First-principles data

According to r2SCAN, the (10-14) surface of Ba2SrTeO6 in R-3 has a surface formation energy of 1.1 J m⁻².